Calculated properties

monoclinic hafnia in P2_1/c, Hf-site P (P_{Hf}), charge 0, spin 1/2, about C1 symmetry, nucleus: P with 3 O at 1.57 to 1.59 Å, part of the defect and with the most spin
functional: r2SCAN on HSE06 geometries
remark: this charge is never the stable one
site spin magnetisation (Voronoi-cell integration): 0.557 electrons

native oxide of tungsten, modeled as amorphous WO3 with 4.1 OH per nm², reaction C4H9S* → C4H8 + S* + H* at a full inhibitor layer of butanethiol (bound by BuSH + OH* → C4H9S* + H2O; 4.1 per nm²), in-plane cell area 1.46 nm²
functional: r2SCAN+rVV10
remark: this method missed its lab check on layers' densities and losses; one patch of a glass that a learned potential made
activation energy: 1.79 eV
E_rxn, adsorbed final state: 0.95 eV
ΔEr (gaseous product desorbed): 1.48 eV
energy required to desorb the gaseous product: 0.53 eV

cubic copper in Fm-3m, decohesion at a (111) layer of interstitial hydrogen atoms, Γ_H = 36.17 nm⁻² (2 per primitive 2D cell), cell charge q = 0, cleaved between atomic planes spaced by 2.06 Å
functional: r2SCAN+rVV10 on r2SCAN geometries
remark: not checked against measurements; the guests by themselves already part the crystal
rigid ΔW_sep per H atom (doped minus pure crystal): -0.57 eV
ideal cleavage strength (rigid separation, estimated at the opening where the r2SCAN stress peaks): 2.13 GPa
relative change in peak traction compared with the pure crystal, estimated at the r2SCAN peak opening: -91.1 %

a Si dangling bond (backed by three Si) near the interface of Al2O3 on Si(001), 0.9 Å into the Si from interface 1, the upper (001) face of Si against Al2O3, total charge 0, reaction: Si• + NH3 → Si-NH2 + H
functional: HSE06 hybrid DFT
remark: one path at one site in one model; the bonds that change differ from those named; the released atom ends up bonded, not free; not checked against measurements
forward energy barrier: 1.91 eV

α-cristobalite SiO2(101) with 4.9 single silanols per nm², S atom (in CH3O3S; bonded to 3 O and C) of the adsorbed product of the step OH* + MeSO3H → O3SMe* + H2O, coverage 0.61 per nm²
functional: r2SCAN ΔSCF on r2SCAN+rVV10 geometries
remark: not checked against measurements; the product may have lower forms
S 2p3/2 BE shift relative to S coordinated to 3 O and one C in methanesulfonic acid (MSA) vapor: -0.03 eV
initial-state part of the S 2p3/2 shift (relative to S bonded to 3 O and C in gaseous MeSO3H): 0.86 eV
final-state (screening) part of the S 2p3/2 shift (relative to S bonded to 3 O and C in gaseous MeSO3H): -0.89 eV

uncovered (0001) face of ruthenium, surface Ru atom (bonded to 9 Ru, and to Cl of the adsorbate; level with the adsorbate-free surface's top heavy atom; one of 8 alike) beside the adsorbed product of the step MoCl4* → MoCl3* + Cl* (earlier: MoCl5 dissociates at its bond to Cl), 0.99 nm⁻² coverage
functional: PBEsol ΔSCF on r2SCAN+rVV10 geometries
remark: its lab check passed, but had no case like this; the product may have lower forms
Ru 3d5/2 core-level binding energy (CLBE, Fermi-level reference, aligned to one measured peak): 279.75 eV
Ru 3d5/2 core-level shift with respect to the substrate line: -0.24 eV

filled skutterudite LaFe4P12, r2SCAN-relaxed structure
functional: LAK
ρ₀ × λ, isotropic constant electron mean free path: 36.6 ×10⁻¹⁶ Ω m²

β-Si3N4(0001) with 6.0 NH2 and 6.0 NH per nm², intact adsorbed AlMe2Cl, coverage 0.67 per nm²
functional: r2SCAN on r2SCAN+rVV10 geometries
vacuum-level shift upon adsorption (vs. the adsorbate-free surface): 1.14 eV

monoclinic IGZO in P2/m, interstitial In (In_{i}), no cation disorder, lowest-energy defect geometry at each charge
functional: HSE06 hybrid DFT
remark: not checked against measurements
minimum principal component of the elastic dipole tensor, charge state +3, Fermi level at the valence band maximum (positive for expansion): 14.4 eV
second-largest principal value of the elastic dipole tensor Pij at q = +3 with the Fermi level at the valence band edge (positive sign for expansion): 24.2 eV
maximum eigenvalue of the elastic dipole tensor Pij for q = +3 and EF = E_VBM (positive = expansive): 47.9 eV

(2×1)-reconstructed Si0.5Ge0.5(100) with each dimer atom capped by one H, reaction Ge-H* + HfCl4 → Ge-Cl* + HfHCl3, in-plane cell area 1.22 nm²
functional: optB88-vdW//r2SCAN+rVV10
remark: r2SCAN+rVV10 missed its lab check on barriers; one random arrangement of the alloy
energy barrier with respect to the adsorbed state: 1.09 eV
apparent activation energy relative to the separated reactants: 0.49 eV

CuAu-I Ga0.5Al0.5As, Ti in an interstitial position (Ti_{i}), ordered alloy
functional: r2SCAN with HSE06 band edges
remark: a lower state may be missing; a further charge may be stable
highest thermodynamically stable charge state: 2 e
minimum stable charge state: 0.00 e

amorphous Ga-Zn-O with Ga:Zn = 2:1, O atom (bonded to 2 Ga and 2 Zn at 1.89 to 2.15 Å), pristine, quenched model 2
functional: r2SCAN meta-GGA
remark: such values missed their lab check; a learned potential made the glass
NQCC C_Q for ¹⁷O: -3.06 MHz
quadrupolar asymmetry: 0.66